Simulation summary

## Ta3SiC in Cmcm
HISS results
DOS within ~0.2 eV of EF: 0.301 states/eV per atom

## IrSi in Pm-3m
SevenNet-l3i5 (machine-learned potential) results
remark: doubtful: the cell is unstable against strain in DFT
elastic stiffness coefficient c11: 249.4 GPa
elastic stiffness coefficient c12: 254.3 GPa
elastic stiffness coefficient c44: 12.10 GPa

## HfAuSiAs in P4/nmm
MACE-MPA-0 (machine-learned potential) results
lowest optical phonon frequency at Γ (imaginary shown as negative): -58.23 cm^-1

## Mo3Pd in Pm-3n
HISS results
DOS within ~0.2 eV of EF: 0.652 states/eV per atom